Calculated properties

AM05 predicts that LaTi2SbO6 (space group Cm, #8) (at 8 GPa) has an average volume per atom of 11.6 Å³/atom.

WC predicts that Mn6AgZnN2 (space group P4/mmm, #123) (+3% uniaxial strain along [110]) has a mean density of states in a window of roughly ±0.2 eV centred on E_F of 0.828 states/eV per atom, a spin polarization near the Fermi level of -19.44 % and a largest local magnetic moment (spin contribution) of 2.727 μ_B.

PBEsol predicts that Mn2CoNi (space group P4/mmm) (+2.4% shear strain between [100] and [001]) has a mean density of states in a window of roughly ±0.2 eV centred on E_F of 0.855 states/eV per atom, a ⟨v_F⟩ of 2.563 10⁵ m/s, a spin polarization near the Fermi level of 39.88 %, a largest local magnetic moment (spin contribution) of 3.171 μ_B, a strain energy of 2.307 meV/atom and a shearing stress of 2.744 GPa.

HSE03 gives AlBAs2 (space group P3m1) (on the lattice of GaBAs2) a calculated bandgap of 0.69 eV.

HSE06@PBE gives KLaHf2O6 (space group P4/mmm) (at 1.5 GPa) a calculated lowest direct bandgap of 5.472 eV.

PBEsol predicts that Na2Li2SeTe (space group P4mm, #99) (remark: doubtful: it includes the strain energy of another functional's geometry) has an enthalpy of formation of -1.11 eV atom⁻¹.

revTPSS predicts that ordered MgS0.6Se0.4 (space group I-4m2, #119) has a calculated lowest direct bandgap of 3.160 eV.

PBE predicts that Ni2PI (space group P-6m2) has a ρ of 6.693 g/cm³, an average nearest-neighbor distance of 2.451 Å, a length of lattice vector a of 3.549 Å, a c of 6.260 Å and an average Ni-site bond length (4 nearest neighbors) of 2.339 Å.

PBE predicts that YAlN2 (space group P4/mmm, #123) has an electron effective mass m* of 0.10 m_e.

PBEsol predicts that Pb2Ga (space group I4/mmm, #139) (remark: doubtful) has a mean density of states in a window of roughly ±0.2 eV centred on E_F of 0.424 states/eV per atom and a ⟨v_F⟩ of 12.56 10⁵ m/s.

PBE gives a sheet of ZrSSe a direction-averaged hole mass m_h (harmonic mean) of 0.198 m_e.

PBEsol gives LaSc2N3 (space group P-3m1, #164) a Voigt–Reuss–Hill shear modulus of 109.0 GPa, an aggregate Young's modulus Y (VRH) of 269.5 GPa, a second-order elastic constant C11 of 289.8 GPa, a second-order elastic constant C12 of 95.34 GPa, a second-order elastic constant C13 of 99.36 GPa and a second-order elastic constant C33 of 374.0 GPa.